First-principles data

Crystal; Symmetry; Theory; Remark; Hole effective mass (harmonic mean over directions) [m₀]; observed
InScGaN3 (indium scandium gallium nitride); Cm; PBEsol; -; 1.090; -
ZnSe (zinc selenide); -; PBEsol; -; 0.217; hole mass 0.6 m_e (density-of-states)
2H-WSSe; P63mc; r2SCAN+D3(BJ); -; 0.715; -
YCl3 (yttrium chloride); C2/m; r2SCAN+D3(BJ); -; 1.489; -
Al3P2As; Cm; PBE; -; 0.303; -
WSBr; F-43m; PW91; doubtful; 4.274; -
Y2TaNbO8 (yttrium tantalum niobium oxide); P1; PBE; -; 1.895; -
PdPtTe4O10; P-1; rVV10; doubtful; 2.385; -